DFT results

r2SCAN+rVV10 with HSE06 band edges run on tetragonal CuPN2(101)/tetragonal CuAlTe2(001) heterojunction finished: band offset VBM(CuPN2) − VBM(CuAlTe2) = -0.95 eV, band offset CBM(CuPN2) − CBM(CuAlTe2) = 0.22 eV
r2SCAN+rVV10 with dielectric-dependent hybrid r2SCAN band edges run on I-42d CuGaTe2(110) on F-43m ZnTe(110) finished: band offset VBM(CuGaTe2) − VBM(ZnTe) = 0.62 eV
r2SCAN+rVV10 with HSE06 band edges run on orthorhombic SiSe2(010)/orthorhombic PbZrO3(001) heterojunction finished: band offset VBM(SiSe2) − VBM(PbZrO3) = -1.05 eV, band offset CBM(SiSe2) − CBM(PbZrO3) = -1.93 eV
hybrid DFT (HSE06) run on cubic CuI(110)/tetragonal CuInS2(101) heterojunction (remark: this method missed its lab check) finished: band offset VBM(CuI) − VBM(CuInS2) = 0.47 eV, band offset CBM(CuI) − CBM(CuInS2) = 1.82 eV [experiment: the interface of CuI with CuInS2: valence band offset = 0.1 eV (in size, core-level XPS)]
r2SCAN+rVV10 with HSE06 band edges run on orthorhombic Ba3GeO(010)/monoclinic Y2MoO6(100) heterojunction finished: band offset VBM(Ba3GeO) − VBM(Y2MoO6) = 2.83 eV, band offset CBM(Ba3GeO) − CBM(Y2MoO6) = 0.08 eV
r2SCAN+rVV10 with HSE06 band edges run on tetragonal AlInP2(001) [zincblende (100)]/tetragonal SrS2(112) heterojunction finished: band offset VBM(AlInP2) − VBM(SrS2) = -0.10 eV, band offset CBM(AlInP2) − CBM(SrS2) = -0.29 eV
r2SCAN+rVV10 with dielectric-dependent hybrid r2SCAN band edges run on tetragonal AlInAs2(100) [zincblende (110)]/tetragonal ZnSnAs2(110) heterojunction (remark: not checked against measurements) finished: band offset VBM(AlInAs2) − VBM(ZnSnAs2) = -0.37 eV, band offset CBM(AlInAs2) − CBM(ZnSnAs2) = 0.60 eV
r2SCAN+rVV10 with HSE06 band edges run on cubic BP(100)/rhombohedral AgScO2(01-12) heterojunction finished: band offset VBM(BP) − VBM(AgScO2) = 2.25 eV, band offset CBM(BP) − CBM(AgScO2) = 0.68 eV
r2SCAN+rVV10 with HSE06 band edges run on cubic BaZrO3(110)/cubic Rb2SnCl6(110) heterojunction finished: band offset VBM(BaZrO3) − VBM(Rb2SnCl6) = 1.16 eV, band offset CBM(BaZrO3) − CBM(Rb2SnCl6) = 2.07 eV
r2SCAN+rVV10 with HSE06 band edges run on rhombohedral RbLuSe2(0001)/tetragonal Ba2HfS4(001) heterojunction finished: band offset VBM(RbLuSe2) − VBM(Ba2HfS4) = 1.81 eV, band offset CBM(RbLuSe2) − CBM(Ba2HfS4) = 2.84 eV
r2SCAN+rVV10 with HSE06 band edges run on rhombohedral Al2O3(01-12)/orthorhombic YFeO3(110) heterojunction finished: band offset VBM(Al2O3) − VBM(YFeO3) = -1.01 eV, band offset CBM(Al2O3) − CBM(YFeO3) = 3.55 eV
r2SCAN+rVV10 with HSE06 band edges run on Pnma Sb2S3(100) on Fm-3m BaF2(111) finished: band offset VBM(Sb2S3) − VBM(BaF2) = 3.43 eV, band offset CBM(Sb2S3) − CBM(BaF2) = -3.62 eV
r2SCAN+rVV10 with HSE06 band edges run on trigonal Nd2O2Se(01-11)/tetragonal SnO(001) heterojunction (remark: 4f levels left out) finished: band offset VBM(Nd2O2Se) − VBM(SnO) = -0.63 eV, band offset CBM(Nd2O2Se) − CBM(SnO) = 2.11 eV
r2SCAN+rVV10 with HSE06 band edges run on cubic Gd2Ti2O7(110)/cubic CdSe(110) heterojunction (remark: 4f levels left out) finished: band offset VBM(Gd2Ti2O7) − VBM(CdSe) = -2.54 eV, band offset CBM(Gd2Ti2O7) − CBM(CdSe) = 0.56 eV
r2SCAN+rVV10 with HSE06 band edges run on tetragonal Ga2AsP(001) [zincblende (100)]/cubic CuBr(100) heterojunction, lattice match 2 (remark: not checked against measurements) finished: band offset VBM(Ga2AsP) − VBM(CuBr) = 0.96 eV, band offset CBM(Ga2AsP) − CBM(CuBr) = 0.54 eV
r2SCAN+rVV10 with HSE06 band edges run on tetragonal CuGaSe2(110)/orthorhombic LaGaO3(100) heterojunction finished: band offset VBM(CuGaSe2) − VBM(LaGaO3) = 3.23 eV, band offset CBM(CuGaSe2) − CBM(LaGaO3) = -0.91 eV